First-principles data

r²SCAN gives an Au_i center in c-silicon (defect charge of +1) a separation between the gold atom and each of its 6 nearest silicon atoms of 2.45 angstrom.